Computed values

* ordered Ga0.25Al0.75Sb0.75As0.25 (Pmm2), +1.5% equibiaxial strain in (100): PBE0-1/3 lowest zone-centre optic mode frequency (negative when imaginary) 68.49 1/cm
* pyrite-type GeN2 (Pa-3): hybrid DFT (HSE06) lowest zone-centre optic mode frequency (negative when imaginary) 229.6 1/cm
* Cs3SbS3 (R3m): DFT (r2SCAN) lowest zone-centre optic mode frequency (negative when imaginary) 36.99 1/cm, average electronic part of the relative permittivity 3.691, direction-averaged n(0) 1.921, signed birefringence (n_ε − n_ω) -0.102
* V2AuC (R-3m): PET-OMat-S (machine-learned potential) lowest zone-centre optic mode frequency (negative when imaginary) 75.51 1/cm